Computed values

Compound, Space group, Case, Functional, Remark, Lattice thermal conductivity at 300 K with defect scattering from the mass difference only [W/mK]
3C-SiC, F-43m, "H_C center, net charge +3 per defect, number density 1 x 10^20/cm^3, scattering by free charge carriers excluded", r2SCAN + T-matrix and Boltzmann transport, "this method missed its lab check on dopants that give free carriers; rough, as an atom is too loosely held to be harmonic", 480